Calculated properties

PBEsol on HSE06 geometries predicts that a zinc–vacancy defect pair (Zn_{Al}–Vac_{N}) in AlN (charge -1, spin 1/2, about Cs symmetry, nucleus: N with 4 Al at 1.87 to 1.91 Å, 4.84 Å from the atom with the most spin, mean of 2 alike) has an isotropic ¹⁴N hyperfine coupling a of 16.0 MHz, an axial ¹⁴N hyperfine coupling b (A∥ = a + 2b) of 1.50 MHz, a quadrupole coupling eQVzz/h of ¹⁴N of 0.16 MHz and a net spin on the atom (in its Voronoi cell) of 0.039 electrons.

r²SCAN on HSE06 geometries gives Ag on Ga's site in wurtzite GaN (P63mc) (charge -1, spin 1/2, about C3v symmetry, nucleus: N with 4 Ga at 1.96 Å, 5.35 Å from the atom with the most spin) (remark: in a test radical the isotropic part was over 25% off the all-electron value) an isotropic ¹⁴N hyperfine coupling a of 5.81 MHz and an axial ¹⁴N hyperfine coupling b (A∥ = a + 2b) of 0.45 MHz.

DD-PBE0 on HSE06 geometries predicts that a silicon–hydrogen defect pair (Si_{B}–Hᵢ) in BN (F4̄3m) (charge +1, spin 1/2, about C3v symmetry, nucleus: N with 3 B at 1.56 to 1.59 Å and 1 Si at 1.70 Å, 1.97 Å from the atom with the most spin, mean of 3 alike) (remark: this charge is never the stable one) has an isotropic ¹⁴N hyperfine coupling a of 14.6 MHz, an axial ¹⁴N hyperfine coupling b (A∥ = a + 2b) of 3.43 MHz, a quadrupole coupling eQVzz/h of ¹⁴N of -0.59 MHz and a net spin on the atom (in its Voronoi cell) of 0.054 electrons.